First-principles data

At the the study of adsorption in HSE06 (starting from r²SCAN's structures) level, the (112) face of D022 Al3Ti [I4/mmm, #139] shows an E_ads(H) from HSE06 of -0.65 eV, an E_ads(N) from HSE06 of -1.49 eV and a HSE06 adsorption energy difference ΔE_H* − ΔE_N* of 0.84 eV.